DFT results

## α-quartz SiO₂ in P3₂21, trigonal, pair made of fluorine at an interstitial site and an aluminum-on-silicon substitution, charge -1, spin 1/2, about C1 symmetry, nucleus: F with 1 Si at 1.75 Å and 1 O at 1.99 Å, part of the defect, 1.99 Å from the atom with the most spin
PBEsol on HSE06 geometries results
remark: in a test radical the isotropic part was over 25% off the all-electron value
isotropic ¹⁹F hyperfine coupling constant: 168 MHz
anisotropic hf coupling A_aniso of ¹⁹F (A∥ = A_iso + 2A_aniso): 523 MHz

## free-standing graphene sheet with a six-atom vacancy (one ring), N substituted at its 6 edge sites and one Cl₂ molecule on top
RPBE-D3(0) on r2SCAN+rVV10 geometries results
remark: r2SCAN+rVV10 missed its lab check on the few such cases measured; partly strain, at r2SCAN+rVV10's lattice constant
ΔE (free gas → permeation TS): 1.06 eV
through-plane migration barrier (physisorbed state → TS): 1.38 eV
energy needed to climb from the intrapore minimum to the highest point on the way through: 0.54 eV

## Li7Pb2 in P-3m1, r2SCAN structure
PBEsol + Boltzmann transport with a constant mean free path results
remark: not checked against measurements
Δρ_⊥/ρ_0 (orbital, averaged over three axes, Bλ = 100 T·nm): 1.7 %
Δρ_⊥/ρ_0 (orbital, averaged over three axes, Bλ = 1000 T·nm): 49 %
relative resistivity change from orbital motion in a longitudinal magnetic field, averaged over three axes at Bℓ = 100 T nm: 0.60 %
relative resistivity change from orbital motion in a longitudinal magnetic field, averaged over three axes at Bℓ = 1000 T nm: 11 %

## Al segregated to the coincidence interface between Mo(110) and body-centered cubic Ta(110), 0.63 nm² of interface per solute atom, supercell with 9:8 surface cells, rotation angle 19.5°, in-plane strains in Ta of 1.1% and 1.1%
r2SCAN meta-GGA results
remark: not checked against measurements; an idealized interface, with no sites tried inside the Ta; an atom of the conductor has entered the other material
surface segregation energy of the solute at the Ta fracture surface relative to a substitutional site in bulk Mo (negative = favorable): -0.64 eV